Simulation summary

r2SCAN+rVV10 gives the etch step (*Si)2(*SiH)SiBr + HCl(g) → (*Si)2SiBrCl + *SiH2 (HCl breaking the Si-Si dimer bond) on H-terminated Si(100)-(2×1) (one H per dimer atom) (lateral cell size: 1.18 nm²) a change in the cell's outward dipole (after the step, with any gaseous product gone, from the surface before the step) of 0.01 e Å.

r2SCAN+rVV10 gives the etch step (*O)SiF3 + HF(g) + NH3(g) → *OH + NH3(g) + SiF4(g) (HF breaking the last Si-O back bond, with NH3 as the proton's relay; once the site has reacted with 2 HF) on α-cristobalite SiO2(101) with 4.9 F per nm² (1.63 nm² cell) a change in the cell's outward dipole (after the step, with any gaseous product gone, from the surface before the step) of 0.01 e Å.

r2SCAN+rVV10 gives the etch step (*Ge)2GeF2 + H2O(g) → (*Ge)GeF2(OH) + *GeH (H2O breaking the Ge-Ge back bond; once the site has reacted with 1 HF) on H-terminated Ge(100)-(2×1) (one H per dimer atom) (lateral cell size: 1.28 nm²) a change in the cell's outward dipole (at the transition state, from the surface before the step) of 0.02 e Å, a Hirshfeld charge of the reacting O atom (at the transition state) of -0.18 e, a Hirshfeld charge of the reacting H atom (at the transition state) of 0.04 e and a change in the cell's outward dipole (with the products adsorbed, from the surface before the step) of -0.05 e Å.